Computed values

Li2AgSn in F-43m, (110) surface, 9.3 Å film
functional: GGA-PBE
nearest-neighbor distance averaged over all atoms: 2.747 Å
distance between the top and bottom atomic planes of the slab: 7.423 Å
closest atom–atom distance: 2.722 Å

rhombohedral InGaS2 in No. 160, nanosheet, 2-layer
functional: PBE+D3(BJ)
nearest-neighbor distance averaged over all atoms: 2.447 Å
separation of the outermost nuclei along the surface normal: 12.86 Å
mean layer spacing: 7.920 Å

trigonal Ag2F in No. 164, (11-20) facet, 7.2 Å thick
functional: DFT-LDA
nearest-neighbor distance averaged over all atoms: 2.378 Å
distance between the top and bottom atomic planes of the slab: 5.864 Å
closest atom–atom distance: 2.359 Å

orthorhombic AgAuPdSn in No. 31, (100) facet, 7.0 Å thick
functional: GGA-PBEsol
nearest-neighbor distance averaged over all atoms: 2.825 Å
distance between the top and bottom atomic planes of the slab: 4.873 Å
closest atom–atom distance: 2.757 Å

Ge2SiN4 in P21/m, (010) surface, 7.5 Å film
functional: DFT-LDA
nearest-neighbor distance averaged over all atoms: 1.738 Å
distance between the top and bottom atomic planes of the slab: 6.633 Å
closest atom–atom distance: 1.617 Å

monoclinic In2AlP2As in No. 8, (010) facet, 4.1 Å thick
functional: r²SCAN
nearest-neighbor distance averaged over all atoms: 2.387 Å
distance between the top and bottom atomic planes of the slab: 2.726 Å
closest atom–atom distance: 2.287 Å

tetragonal Pb2TeS in No. 123, (110) facet, 9.4 Å thick
functional: GGA-PBEsol
nearest-neighbor distance averaged over all atoms: 2.946 Å
distance between the top and bottom atomic planes of the slab: 6.402 Å
closest atom–atom distance: 2.776 Å

3R-NbS2, nanosheet, 2-layer
functional: PBE+D3(BJ)
nearest-neighbor distance averaged over all atoms: 2.467 Å
separation of the outermost nuclei along the surface normal: 9.065 Å
mean layer spacing: 5.927 Å

cryolite-type Na3ScCl6, (010) facet, 3.6 Å thick
functional: GGA-PBE
nearest-neighbor distance averaged over all atoms: 2.497 Å
distance between the top and bottom atomic planes of the slab: 2.817 Å
closest atom–atom distance: 2.374 Å

Ga2AlP2As in P3m1, (11-20) surface, 5.9 Å film
functional: GGA-PBEsol
nearest-neighbor distance averaged over all atoms: 2.357 Å
distance between the top and bottom atomic planes of the slab: 4.535 Å
closest atom–atom distance: 2.317 Å

BaN2 in C2/c, (010) surface, 6.5 Å film
functional: GGA-PBEsol
nearest-neighbor distance averaged over all atoms: 1.683 Å
distance between the top and bottom atomic planes of the slab: 5.124 Å
closest atom–atom distance: 1.191 Å

rhombohedral BiRuO3 in No. 161, (11-20) facet, 5.8 Å thick
functional: GGA-PBE
nearest-neighbor distance averaged over all atoms: 2.004 Å
distance between the top and bottom atomic planes of the slab: 4.987 Å
closest atom–atom distance: 1.825 Å

tetragonal InAl3As4 in No. 139, (100) facet, 8.1 Å thick
functional: GGA-PBEsol
nearest-neighbor distance averaged over all atoms: 2.589 Å
distance between the top and bottom atomic planes of the slab: 5.734 Å
closest atom–atom distance: 2.499 Å

L12 Cu3Pt, (111) facet, 10.6 Å thick
functional: GGA-PBEsol
nearest-neighbor distance averaged over all atoms: 2.568 Å
distance between the top and bottom atomic planes of the slab: 8.448 Å
closest atom–atom distance: 2.544 Å

orthorhombic MgZn3O4 in No. 38, (010) facet, 7.8 Å thick
functional: GGA-PBEsol
remark: doubtful: the cell's symmetry or starting geometry may have kept it from a lower structure
nearest-neighbor distance averaged over all atoms: 1.884 Å
distance between the top and bottom atomic planes of the slab: 6.883 Å
closest atom–atom distance: 1.839 Å

trigonal CoNiCu2Al6 in No. 156, (11-20) facet, 6.1 Å thick
functional: GGA-PBEsol
nearest-neighbor distance averaged over all atoms: 2.394 Å
distance between the top and bottom atomic planes of the slab: 4.178 Å
closest atom–atom distance: 2.300 Å

rhombohedral In2GaAl2As5 in No. 160, (11-20) facet, 4.1 Å thick
functional: GGA-PBEsol
nearest-neighbor distance averaged over all atoms: 2.445 Å
distance between the top and bottom atomic planes of the slab: 2.836 Å
closest atom–atom distance: 2.395 Å

trigonal HfSTe in No. 156, nanosheet, 3-layer
functional: PBE+D3(BJ)
nearest-neighbor distance averaged over all atoms: 2.652 Å
separation of the outermost nuclei along the surface normal: 15.74 Å
mean layer spacing: 6.253 Å

WMoSe4 in C2/m, sheet, 1 layer
functional: PBE+D3(BJ)
nearest-neighbor distance averaged over all atoms: 2.534 Å
separation of the outermost nuclei along the surface normal: 3.363 Å
length of lattice vector a: 3.286 Å
b-axis lattice constant: 5.692 Å

trigonal CdZn2O3 in No. 156, (11-20) facet, 10.1 Å thick
functional: GGA-PBE
nearest-neighbor distance averaged over all atoms: 1.988 Å
distance between the top and bottom atomic planes of the slab: 9.078 Å
closest atom–atom distance: 1.870 Å

rhombohedral Li2SbNbO6 in No. 148, (11-20) facet, 10.3 Å thick
functional: GGA-PBEsol
nearest-neighbor distance averaged over all atoms: 1.924 Å
distance between the top and bottom atomic planes of the slab: 9.863 Å
closest atom–atom distance: 1.764 Å

α-Pt2Si, (100) facet, 9.8 Å thick
functional: GGA-PBEsol
nearest-neighbor distance averaged over all atoms: 2.437 Å
distance between the top and bottom atomic planes of the slab: 7.996 Å
closest atom–atom distance: 2.406 Å

Zr3Ti2C5 in C2/m, (010) surface, 9.2 Å film
functional: GGA-PBE
nearest-neighbor distance averaged over all atoms: 2.214 Å
distance between the top and bottom atomic planes of the slab: 6.876 Å
closest atom–atom distance: 2.108 Å

tetragonal CuO in No. 131, (101) facet, 10.1 Å thick
functional: GGA-PBEsol
nearest-neighbor distance averaged over all atoms: 1.873 Å
distance between the top and bottom atomic planes of the slab: 8.601 Å
closest atom–atom distance: 1.822 Å